Simulation summary

We ran r2SCAN on MgTaAg$_{6}$ in P4/mmm, no. 123 and found that its wavenumber of the lowest-lying optical phonon at the Brillouin zone centre (negative if imaginary) is 71.51 cm-1. When CoAsO$_{4}$ in C2/m, no. 12 is calculated with vdW-DF2 (remark: doubtful), the directional harmonic mean hole mass ⟨1/m$_{h}$*⟩⁻¹ is 3.237 m_0.